Computed values

Crystal, Symmetry, Method, Average distance from the Pd site to its 5 nearest neighbors [Å]
PdZrSi3, P2/m, r2SCAN, 2.373